When a gain peak (mostly the Si-H stretch of SiH bonded to four Si) in the infrared difference spectrum (after less before, reacting groups only, field normal to the surface, 20 cm-1 line width) of the step SnH4(g) → SnH3* + H* (at an adatom and the nearest rest atom (bare Si and bare Si)) on clean Si(111)-2×2 with adatoms (in-plane cell area of 1.5 nm²) is calculated with r2SCAN+rVV10 (remark: not checked against measurements; this method's intensities are noisy on Si and Ge, and weak ones by twofold or more; the product may have lower forms), the infrared intensity gained (per cell, as that of one line of the same height) is 49 km/mol.

When one CO molecule in methyl-terminated OSG (SiCOH) with Me/Si = 1.0 (Si22C22O33H66 cell) (at one supercell's bottleneck, with a closest O–H contact of 2.38 Å and its centre 1.5 Å from the nearest atom of the empty host) is calculated with rev-vdW-DF2 on r2SCAN+rVV10 geometries (remark: not checked against measurements; the glass is a bond-switching model), the barrier to permeation (highest point of the easiest path through the glass, relative to the free gas) is 0.55 eV and the barrier to diffusion (highest point of the easiest path through the glass, relative to the lowest site) is 0.73 eV.

When gaseous AlHMe⁺ (singlet, cation of: hydrido(methyl)aluminium) is calculated with ωB97X-D3(BJ), the Al-H distance (center to ligand) is 1.551 Å, the Al-C distance is 1.898 Å and the C-Al-H angle is 180 degrees.

We ran ωB97M-V without VV10//ωB97X-D3(BJ) on gaseous Fe(OH)(Me-amd) (name: (N,N'-dimethylacetamidinato)(hydroxo)iron) (remark: not checked against measurements) and found that its mean static electronic polarizability is 14.6 Å³.

When the Si adatom on Si-terminated C49 ZrSi2(021) (ideal cut) is calculated with RPBE (remark: the same calculation in r2SCAN missed its lab check on pure metals' adatoms; a lower path may exist; another, rearranged cut of this plane is lower; this ideal face wouldn't be stable in equilibrium), the migration barrier (across [100]) is 1.30 eV.

When the reaction N-SiH2I* + H → N-SiH2* + HI (ligand's removal by a hydrogen atom; following N-H* + SiH2I2 → N-SiH2I* + HI; the grafted Si is bonded to one NH of the surface) on NH2/NH-terminated β-Si3N4(0001) (6.0 and 6.0 nm⁻², respectively) (in-plane supercell area of 1.50 nm²) is calculated with HSE06-D3(BJ)//r2SCAN+rVV10 with a CCSD(T) cluster correction (remark: not checked against measurements; the saddle may be that of another motion), the activation barrier (from the adsorbed state) is 0.13 eV, the transition-state energy (relative to the separated reactants) is 0.08 eV, the reverse barrier (from the adsorbed products) is 0.07 eV and the overall barrier (largest rise from any state to a later one, desorption included) is 0.40 eV.

We ran vdW-DF2 on RuCpEt(CO)2 adsorbed on Ru(0001), with a quarter layer of O in hcp hollows (2×2) (associative (non-dissociative) adsorption at 0.99 nm⁻²) (remark: at best metastable, as a reacted form is lower in r2SCAN+rVV10) and found that its shortest bond from adsorbate C to surface Ru is 2.14 Å.

When the reaction NH3* + F* → NH2* + HF* on Ir(111) is calculated with harmonic transition-state theory on rev-vdW-DF2 (remark: this method missed its lab check on barriers), the log10 of the backward rate constant in s⁻¹ (300 °C, per site at unit coverages) is 8.6.

When the reaction O-[C6H11]* + Ru(EtCp)2 → O-Ru(EtCp)* + [C6H11]EtCp (Ru(EtCp)2 = bis(ethylcyclopentadienyl)ruthenium) at a full inhibitor layer of 3-hexyne (bound by hexyne + H* → C6H11*; 2.7 per nm²), less one molecule per cell, on amorphous TiO2 surface with an OH density of 4.1 nm⁻² (supercell area 1.46 nm², p_gas = 10 Pa) is calculated with transition-state theory on r2SCAN+rVV10 (remark: not checked against measurements; an unconfirmed saddle; one patch of a glass that a learned potential made; with estimated vibrations), the log10 of the net rate per site in s⁻¹, ignoring competing reactions (150 °C) is -19.0, the log10 of the net rate per site in s⁻¹, ignoring competing reactions (250 °C) is -15.1 and the log10 of the net rate per site in s⁻¹, ignoring competing reactions (350 °C) is -12.5.

We ran optB88-vdW//rev-vdW-DF2 on CH3CH2OH* + Cl* → CH3CH2O* + HCl* on Rh(111) (6.0 Cl/nm² precoverage) (in-plane cell area 1.01 nm²) (remark: the same calculation in rev-vdW-DF2 missed its lab check on clean surfaces' barriers) and found that its activation barrier from the separately adsorbed reactants is 1.58 eV, its reverse activation barrier from the separately adsorbed products is 0.59 eV and its energy of the transition state less that on the clean surface, both relative to the gas is 0.27 eV.

We ran B2GP-PLYP-D3(BJ)//ωB97X-D3(BJ) on the gas-phase dissociative ionization e⁻ + VO(OMe) → VO⁺ + OCH3 + 2 e⁻ (remark: not checked against measurements) and found that its thermochemical threshold energy at 0 K is 11.22 eV.

We ran PBE0-D3(BJ)//ωB97X-D3(BJ) on the gas-phase dissociative electron attachment e⁻ + SiMe3(NHMe) → SiMe2(NHMe)⁻ + CH3 (remark: not checked against measurements) and found that its thermochemical threshold energy at 0 K is 3.11 eV.

We ran PBEsol ΔSCF on r2SCAN+rVV10 geometries on a C atom (bonded to 3 H and Ga) of intact adsorbed GaMe3 on RuAl(110) (clean surface) (at a coverage of 1.00/nm²) (remark: its lab check passed, but had no case like this; at best metastable, as a reacted form is lower) and found that its core-level C 1s binding energy (from the Fermi level, calibrated to one measured line) is 283.31 eV.

We ran ωB97X-D3(BJ) on gaseous SnMe3(OPh)⁺ (doublet, cation of: trimethyl(phenoxo)tin) and found that its zero-point energy is 5.547 eV.

When C substituting for Si in low quartz (silica) (charge +1, C1 symmetry, local vibrational mode: the 2nd highest of 2) is calculated with RPBE at r2SCAN's lattice (remark: its lab check passed, but had no case like this), the harmonic wavenumber is 1444 cm-1.

We ran DFT (r2SCAN) on an O atom (bonded to 2 Ga and 2 Zn; 2.92 Å from the defect) at an O vacancy holding one H (charge -1; as H on metal; the missing O was bonded to 2 Ga and 1 Zn; nearest metals Ga at 1.7 Å, Ga at 1.9 Å, Zn at 2.4 Å, Ga at 2.6 Å and Ga at 3.7 Å) in amorphous In-Ga-Zn-O (In:Ga:Zn = 2:1:1) (remark: not checked against measurements; a learned potential made the glass; the structure isn't a minimum in HSE06; metals trap two of the electrons, and in HSE06 such forms are almost never as stable as charge +1; without the cell's charged background, about 0.2 eV higher per unit of positive charge; with the core hole its sign may differ) and found that its initial-state O 1s binding-energy shift (relative to its element's mean in the defect-free film) is 0.49 eV and its initial-state O 1s binding-energy shift (relative to the same atom without the defect) is 0.01 eV.

We ran RPBE//rev-vdW-DF2 on the reaction Ti(N(CH3)2)2(Cp)* → Ti(N(CH3)2)(Cp)* + N(CH3)2* on Al-terminated γ-TiAl(110) (remark: this method puts whole depositions too far uphill; may include the slab's own magnetism) and found that its reaction energy (each species adsorbed separately) is -0.54 eV.

When O in an interstitial position in 4H-silicon carbide is calculated with hybrid DFT (HSE06) (remark: a lower state may be missing; the host's gap may be too narrow; this method missed its lab check), the transition level above valence band (0/-2) is 2.46 eV and the transition level below conduction band (0/-2) is 0.68 eV.

We ran HSE06 on r2SCAN geometries on an In atom (bonded to 5 O at 2.03 to 2.24 Å) in amorphous In-Ga-Zn-O (In:Ga:Zn = 1:2:1) (defect-free quenched configuration #3) (remark: such values missed their lab check, which had only other elements; a learned potential made the glass) and found that its quadrupole coupling C_Q of ¹¹⁵In is 202 MHz.

We ran optB88-vdW//rev-vdW-DF2 on the reaction Mo(CH2CHCH2)3* → Mo(CH2CHCH2)2* + CH2CHCH2* on Mo(110) (remark: the same calculation in rev-vdW-DF2 missed its lab check) and found that its activation barrier from the adsorbed reactant is 0.08 eV.

We ran DFT (r2SCAN) on an interstitial N2 molecule in amorphous InGaZnO4 of low density (5.24 g/cm³) (charge 0, as an N2 molecule, with N bonded to no metal, and N bonded to no metal) (remark: a learned potential made the glass) and found that its N-N bond length is 1.093 Å, its highest harmonic wavenumber of the defect's atoms, with the host held is 2422 cm-1 and its mean Bader charge of that N is -0.01 e.

We ran HSE06 on r2SCAN+rVV10 geometries on wurtzite-structure AlN with 41.7% of its cation sites occupied by Sc ((0001) film under +1% biaxial strain, one quasirandom Al28Sc20N48 supercell, lowest of the unconstrained polarization-reversal paths found, 48 f.u. reversed) and found that its calculated band gap (at the transition state) is 3.4 eV.

We ran r2SCAN+rVV10 on wurtzite AlN with Be on 25% of the cation sites and Ti on 25% of the cation sites (stress-free, one quasi-random Al24Be12Ti12N48 cell) and found that its mean Bader charge of Al is 2.50 e, its mean Bader charge of Be is 1.73 e, its mean Bader charge of Ti is 2.04 e and its mean Bader charge of N is -2.19 e.

When the gas-phase reaction Ni(CO)3(SMe2) → Ni(CO)2(SMe2) + CO is calculated with a collision-limit estimate on r2SCAN-D4//PBE0-D3(BJ) (remark: not checked against measurements), the log10 of an upper bound on the high-pressure rate constant in s⁻¹ (200 °C) is 3.0, the log10 of an upper bound on the high-pressure rate constant in s⁻¹ (300 °C) is 5.6 and the log10 of an upper bound on the high-pressure rate constant in s⁻¹ (400 °C) is 7.4.

We ran r2SCAN+rVV10//rev-vdW-DF2 on AlHBr2/Al3Ta(110) (Al-terminated) (remark: the same calculation in rev-vdW-DF2 missed its lab check on binding energies) and found that its harmonic free energy of adsorption at 10 Pa (200 °C) is -1.20 eV, its harmonic free energy of adsorption at 10 Pa (300 °C) is -0.93 eV and its harmonic free energy of adsorption at 10 Pa (400 °C) is -0.67 eV.

When tetrakis(dimethylamido)hafnium adsorbed on a full inhibitor layer of acetylacetone (enol) (bound by Hacac + OH* → C5H7O2* + H2O; 3.3 per nm²) on amorphous HfO2 surface with an OH density of 6.7 nm⁻² (A = 1.19 nm² per cell) is calculated with rev-vdW-DF2//r2SCAN+rVV10 (remark: not checked against measurements; one patch of a glass that a learned potential made), the molecular adsorption energy (negative if bound) is -0.64 eV.

When a perovskite (CaTiO3)_8 cell with Sc occupying 1 and Nb occupying 1 of the Ti positions (lowest-energy configuration found, zero stress, space group P1, pseudocubic axes with a ≤ b ≤ c) is calculated with DFT-LDA (remark: not checked against measurements; includes local shifts around the defects), the mean polar displacement of Ti along a is 0.008 Å, the mean polar displacement of Ti along b is 0.031 Å and the mean polar displacement of Ti along c is 0.013 Å.

When the pre-reaction complex of the gas-phase ligand exchange ScBr3 + SiH3N(CH3)2 → Sc(N(CH3)2)Br2 + SiH3Br (in the singlet electronic state) is calculated with ωB97X-D3(BJ), the Sc-Br distance (bond that the reaction breaks) is 2.45 Å, the Sc-Br Mayer bond order (bond that the reaction breaks) is 1.01, the Si-N distance (bond that the reaction breaks) is 1.80 Å, the Si-N Mayer bond order (bond that the reaction breaks) is 0.83, the Sc-N distance (bond that the reaction forms) is 2.21 Å and the Sc-N Mayer bond order (bond that the reaction forms) is 0.45.

We ran scalar-relativistic ωB97M-V on the aluminum–bromine neutral-atom pair in isolation (lowest-energy electronic solution found, vs. two non-interacting atoms) (remark: not checked against measurements) and found that its interaction energy (0.5 Å apart) is 939.7 eV, its interaction energy (0.6 Å apart) is 542.1 eV, its interaction energy (0.7 Å apart) is 315.4 eV, its interaction energy (0.8 Å apart) is 193.4 eV, its interaction energy (0.9 Å apart) is 125.1 eV and its interaction energy (1 Å apart) is 83.94 eV.

When an O vacancy holding two H in amorphous In-Ga-Zn oxide (In:Ga:Zn = 3:1:1) (mean over sites) is calculated with DD-PBE0 (remark: a learned potential made the glass; not checked against measurements), the lowest single-hop barrier (charge 0, H moves among the metals) is 0.62 eV and the lowest single-hop barrier (charge 0, from two H on metals to one H on metal and a hydroxyl) is 1.35 eV.

When Cu on Mg's site in MgO (space group Fm-3m) (charge -1, no free-carrier scattering, 1e20 defects/cm³, 300 K, relaxation-time approximation) is calculated with r2SCAN + T-matrix and Boltzmann transport (remark: this method missed its lab check on dopants that give free carriers; the defect's scattering is probably a little low), the phonon frequency (below which 50% of the heat is carried) is 6.5 THz and the phonon mean free path (below which 50% of the heat is carried) is 30 nm.

When a single Sr atom on free-standing graphene with a V4 pore formed by removing a C atom together with its three nearest neighbours, 6 rim atoms each capped by one H is calculated with HSE06+rVV10 on r2SCAN+rVV10 geometries (remark: not checked against measurements; leaving the opening costs more), the barrier to pass through the sheet from where it lands is 0.89 eV.